Calculated properties

Zr_Hf in a-Hf41Si11N48, site-averaged | PBEsol on r2SCAN geometries (remark: not checked against measurements; a learned potential made the glass) | site-substitution energy against elemental bulk Zr and Hf -0.07 eV
Zn_Ru defect 4.2 Å beneath the Al/Ru-terminated (110) surface of RuAl | rev-vdW-DF2 (remark: this method missed its lab check on pure metals) | substitution energy of Zn for Ru relative to bulk Zn and bulk Ru 0.56 eV
one Sn atom filling a single Zr vacancy 1.1 Å beneath the Si-terminated (021) facet of ZrSi2, axes c < a < b, Sn relaxes off the site | RPBE on rescaled rev-vdW-DF2 geometries (remark: the same calculation in rev-vdW-DF2 missed its lab check on pure metals) | Sn-for-Zr substitution energy vs. α-Sn(s) and Zr(s) 2.82 eV
Si-terminated C49-TiSi2(021) surface with one Si atom 5.4 Å below it replaced by Zn, a<c<b cell choice | rev-vdW-DF2 (remark: this method missed its lab check on pure metals; the real surface would probably be partly covered by its own adatoms) | substitution energy of Zn for Si relative to bulk Zn and bulk Si 0.59 eV
Ir in place of one Ru atom 2.3 Å below the stepped Ru(10-15) surface | rev-vdW-DF2 (remark: this method missed its lab check on pure metals) | substitution energy of Ir for Ru relative to bulk Ir and bulk Ru -0.09 eV | energy of the impurity at this site relative to the same kind of site 3.9 Å deep (negative means more stable here) 0.12 eV
substitutional Ta at a lattice site 2.0 Å below the ferromagnetic Ni(111) surface | r2SCAN+rVV10 on rescaled rev-vdW-DF2 geometries (remark: the same calculation in rev-vdW-DF2 missed its lab check on pure metals) | ΔE for host + Ta(s) → host with Ta replacing one Ni + Ni(s, ferromagnetic) -0.70 eV | energy of the impurity at this site relative to the same kind of site 4.0 Å deep (negative means more stable here) -0.19 eV
Be_Ti in a-TiSi, site-averaged | r2SCAN (remark: not checked against measurements; a learned potential made the glass) | site-substitution energy against elemental bulk Be and Ti 1.82 eV
substitutional As on one Al site 5.7 Å below the Al-terminated NiAl(100) surface | rev-vdW-DF2 (remark: this method missed its lab check on pure metals; the clean slab may be magnetic; run without spin, though it may be magnetic) | substitutional incorporation energy (As source: gaseous AsH3 minus 3/2 H2, Al sink: crystalline Al) 0.91 eV
Sc in place of one Ni atom 0.3 Å below the Ni/Si-terminated NiSi(111) surface, axes b < a < c, Sc relaxes off the site | BEEF-vdW on rescaled rev-vdW-DF2 geometries (remark: the same calculation in rev-vdW-DF2 missed its lab check on pure metals; a host atom moved far off its site) | ΔE for host + Sc(s) → host with Sc replacing one Ni + Ni(s, ferromagnetic) -0.31 eV
V substituting for Ru in amorphous Ru37Ta37N26, site-averaged | r2SCAN (remark: not checked against measurements; a learned potential made the glass; only 2 sites gave a value) | site-substitution energy against elemental bulk V and Ru -0.15 eV
Ge in place of one Ti atom 0.8 Å below the Si/Ti-terminated TiSi(210) surface, axes b < c < a | RPBE on rescaled rev-vdW-DF2 geometries (remark: the same calculation in rev-vdW-DF2 missed its lab check on pure metals) | substitution energy of Ge for Ti relative to bulk Ge and bulk Ti 2.70 eV | energy of the impurity at this site relative to the same kind of site 5.1 Å deep (negative means more stable here) -1.28 eV
Ge_Ta in a-Ta50C25N25, site-averaged | r2SCAN (remark: not checked against measurements; a learned potential made the glass) | site-substitution energy against elemental bulk Ge and Ta 3.03 eV
Ta in place of one Ti atom 2.2 Å below the TiN(100) surface | RPBE on rescaled rev-vdW-DF2 geometries (remark: the same calculation in rev-vdW-DF2 missed its lab check on pure metals) | substitution energy of Ta for Ti relative to bulk Ta and bulk Ti 1.57 eV
Nb_W in a-W64B20N16, site-averaged | PBEsol on r2SCAN geometries (remark: not checked against measurements; a learned potential made the glass) | site-substitution energy against elemental bulk Nb and W -0.47 eV
substitutional Rh at a site 0.7 Å below the Mo(111) surface | RPBE on rescaled rev-vdW-DF2 geometries (remark: the same calculation in rev-vdW-DF2 missed its lab check on pure metals) | substitution energy of Rh for Mo relative to bulk Rh and bulk Mo -0.21 eV | energy of the impurity at this site relative to the same kind of site 5.2 Å deep (negative means more stable here) -0.84 eV
Be_Ru in a-Ru72B28, site-averaged | RPBE on r2SCAN geometries (remark: not checked against measurements; a learned potential made the glass) | site-substitution energy against elemental bulk Be and Ru -0.58 eV
Sc_Si defect 3.1 Å beneath the Ni-terminated (100) surface of δ-Ni2Si, c > a > b cell setting | RPBE on rescaled rev-vdW-DF2 geometries (remark: the same calculation in rev-vdW-DF2 missed its lab check on pure metals; the clean slab may be magnetic; run without spin, though it may be magnetic; metastable, as a structure with a displaced host atom lies lower) | substitution energy of Sc for Si relative to bulk Sc and bulk Si 0.87 eV
substitutional Zr on one Si site 4.4 Å below the Si-terminated (112) surface of tetragonal WSi2 | BEEF-vdW on rescaled rev-vdW-DF2 geometries (remark: the same calculation in rev-vdW-DF2 missed its lab check on pure metals) | substitution energy of Zr for Si relative to bulk Zr and bulk Si 1.46 eV
Sn_Ti in a-Ti47N33O20, site-averaged | PBEsol on r2SCAN geometries (remark: not checked against measurements; a learned potential made the glass) | site-substitution energy against elemental bulk Sn and Ti 5.39 eV
Ti-substituted tetragonal MoSi2(110) (one Mo site, 2.3 Å below the Mo/Si-terminated surface) | BEEF-vdW on rescaled rev-vdW-DF2 geometries (remark: the same calculation in rev-vdW-DF2 missed its lab check on pure metals) | substitution energy of Ti for Mo relative to bulk Ti and bulk Mo 0.30 eV | energy of the impurity at this site relative to the same kind of site 4.6 Å deep (negative means more stable here) -0.06 eV
Rh in place of one Si atom 3.1 Å below the Si-terminated PtSi(011) surface, axes b < a < c | BEEF-vdW on rescaled rev-vdW-DF2 geometries (remark: the same calculation in rev-vdW-DF2 missed its lab check on pure metals) | substitution energy of Rh for Si relative to bulk Rh and bulk Si 1.15 eV | energy of the impurity at this site relative to the same kind of site 5.1 Å deep (negative means more stable here) -0.26 eV
Al/Sc-terminated Al3Sc(111) with one Al atom 4.9 Å below the surface replaced by Rh | r2SCAN+rVV10 on rescaled rev-vdW-DF2 geometries (remark: the same calculation in rev-vdW-DF2 missed its lab check on pure metals) | substitution energy of Rh for Al relative to bulk Rh and bulk Al -0.93 eV
single H-for-Sc substitution in the terminating Sc plane of ScSi(010), axes c < a < b, H sits at the side of the vacancy, whose formation is included | r2SCAN+rVV10 on rescaled rev-vdW-DF2 geometries (remark: the same calculation in rev-vdW-DF2 missed its lab check on pure metals) | defect formation energy of substitutional H at Sc site, referenced to gaseous ½ H2 and elemental solid Sc 2.07 eV | energy of the impurity at this site relative to the same kind of site 4.8 Å deep (negative means more stable here) -1.14 eV
palladium substituted for one aluminum atom 5.5 Å beneath the aluminum-terminated (110) surface of gamma TiAl, (hkl) based on the 4-atom cell | RPBE on rescaled rev-vdW-DF2 geometries (remark: the same calculation in rev-vdW-DF2 missed its lab check on pure metals) | substitution energy of Pd for Al relative to bulk Pd and bulk Al -0.32 eV
Sc in place of one Al atom 5.3 Å below the Al-terminated Al3Ta(110) surface | r2SCAN+rVV10 on rescaled rev-vdW-DF2 geometries (remark: the same calculation in rev-vdW-DF2 missed its lab check on pure metals) | substitution energy of Sc for Al relative to bulk Sc and bulk Al 1.19 eV
Ta_Ti in a-Ru50Ti50, site-averaged | RPBE on r2SCAN geometries (remark: not checked against measurements; a learned potential made the glass; only 1 site gave a value) | site-substitution energy against elemental bulk Ta and Ti 0.38 eV
Zn_Zr in a-Ni50Zr50, site-averaged | PBEsol on r2SCAN geometries (remark: not checked against measurements; a learned potential made the glass; only 2 sites gave a value) | site-substitution energy against elemental bulk Zn and Zr 0.02 eV
B_Ru in a-Ru80P20, site-averaged | RPBE on r2SCAN geometries (remark: not checked against measurements; a learned potential made the glass) | site-substitution energy against elemental bulk B and Ru 0.20 eV
Rh substituting for one Co atom in the top layer of Co/Si-terminated CoSi2(110) | RPBE on rescaled rev-vdW-DF2 geometries (remark: the same calculation in rev-vdW-DF2 missed its lab check on pure metals) | ΔE for host + Rh(s) → host with Rh replacing one Co + Co(s, ferromagnetic) -0.84 eV | energy of the impurity at this site relative to the same kind of site 3.8 Å deep (negative means more stable here) -0.78 eV
one niobium atom replacing silicon 2.1 Å into CsCl-type RuSi from the (110) facet terminated by ruthenium and silicon | BEEF-vdW on rescaled rev-vdW-DF2 geometries (remark: the same calculation in rev-vdW-DF2 missed its lab check on pure metals) | substitution energy of Nb for Si relative to bulk Nb and bulk Si 0.26 eV | energy of the impurity at this site relative to the same kind of site 4.2 Å deep (negative means more stable here) -0.35 eV
Ir substituting for one Rh atom in the first layer of the Rh(100) surface | r2SCAN+rVV10 on rescaled rev-vdW-DF2 geometries (remark: the same calculation in rev-vdW-DF2 missed its lab check on pure metals) | substitution energy of Ir for Rh relative to bulk Ir and bulk Rh 0.19 eV | energy of the impurity at this site relative to the same kind of site 3.7 Å deep (negative means more stable here) 0.26 eV
Re_Ru in a-Ru46W28N26, site-averaged | RPBE on r2SCAN geometries (remark: not checked against measurements; a learned potential made the glass; only 2 sites gave a value) | site-substitution energy against elemental bulk Re and Ru -0.19 eV